Crystal	Symmetry	Method	Remark	Energy of mixing from BaSrTi2O6 and BaSrHf2O6 in the Amm2 structure [meV/atom]
BaSrHfTiO6	#47	SevenNet-0+D3(BJ) (machine-learned potential)	doubtful: the cell and its end members may not have kept one structure	12.99